Calculated properties

Calculations on a random alloy of Fe1.75In0.25O3 (R-3c) with r2SCAN+U yield an energy of mixing of 21.8 meV atom⁻¹, a regular-solution interaction parameter of 0.498 eV per shared site, a crystallographic density D<sub>x</sub> of 5.53 g/cc and a relative volume deviation from Vegard's law of 0.3 %.
With DFT (r2SCAN), we obtain for the random-alloy phase of LaSc<sub>0.375</sub>Lu<sub>0.625</sub>O<sub>3</sub> (Pnma) an energy of mixing of 7.1 meV atom⁻¹, a regular-solution interaction parameter of 0.151 eV per shared site, a crystallographic density D<sub>x</sub> of 7.35 g/cc and a relative volume deviation from Vegard's law of 0.1 %.
With DFT (r2SCAN), we obtain for the random-alloy phase of Y<sub>0.25</sub>Gd<sub>1.75</sub>Ti<sub>2</sub>O<sub>7</sub> (Fd-3m) an energy of mixing of 0.0 meV atom⁻¹, a regular-solution interaction parameter of 0.002 eV per shared site, a net spin magnetization of 0.00 Bohr magnetons per atom, a crystallographic density D<sub>x</sub> of 6.38 g/cc and a relative volume deviation from Vegard's law of 0.0 %.
With r2SCAN+rVV10, we obtain for the random-alloy phase of Mg<sub>0.109</sub>Hg<sub>0.891</sub>S (F-43m) an energy of mixing of 3.5 meV atom⁻¹, a regular-solution interaction parameter of 0.072 eV per shared site, a crystallographic density D<sub>x</sub> of 7.02 g/cc and a relative volume deviation from Vegard's law of -0.1 %.
Calculations on a random alloy of Mg0.233Ca0.767CN2 (R-3m) with DFT (r2SCAN) yield an energy of mixing of 13.5 meV atom⁻¹, a regular-solution interaction parameter of 0.302 eV per shared site, a crystallographic density D<sub>x</sub> of 2.34 g/cc and a relative volume deviation from Vegard's law of -0.3 %.
Calculations on a random alloy of RuSi0.233Hf0.767 (Pm-3m) with DFT (r2SCAN) yield an energy of mixing of 17.5 meV atom⁻¹, a regular-solution interaction parameter of 0.196 eV per shared site, a crystallographic density D<sub>x</sub> of 12.82 g/cc and a relative volume deviation from Vegard's law of 0.7 %.
With DFT (r2SCAN), we obtain for a random alloy of Ti0.7Mn2.3AlC (Pm-3m) an energy of mixing of 17.4 meV atom⁻¹, a regular-solution interaction parameter of 0.162 eV per shared site, a crystallographic density D<sub>x</sub> of 5.10 g/cc and a relative volume deviation from Vegard's law of 0.7 %.
With r2SCAN+U, we obtain for the random-alloy phase of Sr<sub>3</sub>VRuO<sub>7</sub> (I4/mmm) an energy of mixing of -7.6 meV atom⁻¹, a regular-solution interaction parameter of -0.182 eV per shared site, a crystallographic density D<sub>x</sub> of 5.70 g/cc and a relative volume deviation from Vegard's law of -0.5 %.
With DFT (r2SCAN), we obtain for the random-alloy phase of AlN<sub>0.077</sub>P<sub>0.923</sub> (F-43m) an energy of mixing of 57.9 meV atom⁻¹, a regular-solution interaction parameter of 1.632 eV per shared site, a crystallographic density D<sub>x</sub> of 2.41 g/cc and a relative volume deviation from Vegard's law of -0.5 %.
With DFT (r2SCAN), we obtain for the random-alloy phase of BaNb<sub>0.75</sub>Zr<sub>0.25</sub>O<sub>3</sub> (Pm-3m) an energy of mixing of 7.4 meV atom⁻¹, a regular-solution interaction parameter of 0.197 eV per shared site, a net spin magnetization of 0.01 Bohr magnetons per atom, a crystallographic density D<sub>x</sub> of 6.57 g/cc and a relative volume deviation from Vegard's law of 0.0 %.
Calculations on a random alloy of Hf0.741Ti0.259Se2 (P-3m1) with r2SCAN+rVV10 yield an energy of mixing of 9.8 meV atom⁻¹, a regular-solution interaction parameter of 0.152 eV per shared site, a crystallographic density D<sub>x</sub> of 6.85 g/cc and a relative volume deviation from Vegard's law of 0.3 %.
With DFT (r2SCAN), we obtain for the random-alloy phase of Y<sub>5</sub>Ge<sub>1.5</sub>Sn<sub>1.5</sub> (P6<sub>3</sub>/mcm) an energy of mixing of 16.0 meV atom⁻¹, a regular-solution interaction parameter of 0.171 eV per shared site, a net spin magnetization of 0.05 Bohr magnetons per atom, a crystallographic density D<sub>x</sub> of 5.64 g/cc and a relative volume deviation from Vegard's law of 0.2 %.
With r2SCAN+rVV10, we obtain for the random-alloy phase of HfS<sub>0.333</sub>Se<sub>2.667</sub> (P2<sub>1</sub>/m) an energy of mixing of 5.6 meV atom⁻¹, a regular-solution interaction parameter of 0.075 eV per shared site, a crystallographic density D<sub>x</sub> of 7.11 g/cc and a relative volume deviation from Vegard's law of 0.4 %.
With r2SCAN+rVV10, we obtain for the random-alloy phase of Cr<sub>0.25</sub>Bi<sub>1.75</sub>S<sub>3</sub> (P1) (remark: The cell didn't keep the structure that is given, since its atoms moved up to 1.4 Å from their sites, so its values are those of a distorted form) an energy of mixing of 24.4 meV atom⁻¹, a regular-solution interaction parameter of 0.557 eV per shared site, a net spin magnetization of 0.15 Bohr magnetons per atom, a crystallographic density D<sub>x</sub> of 6.20 g/cc and a relative volume deviation from Vegard's law of 4.5 %.
With DFT (r2SCAN), we obtain for a random alloy of Mg2Ge0.114Si0.886 (Fm-3m) an energy of mixing of 0.0 meV atom⁻¹, a regular-solution interaction parameter of 0.000 eV per shared site, a crystallographic density D<sub>x</sub> of 2.13 g/cc and a relative volume deviation from Vegard's law of 0.0 %.
Calculations on the random-alloy phase of Sc<sub>2.5</sub>Hf<sub>2.5</sub>Ge<sub>4</sub> (Pnma) with DFT (r2SCAN) yield an energy of mixing of 16.6 meV atom⁻¹, a regular-solution interaction parameter of 0.119 eV per shared site, a net spin magnetization of 0.00 Bohr magnetons per atom, a crystallographic density D<sub>x</sub> of 8.19 g/cc and a relative volume deviation from Vegard's law of -0.3 %.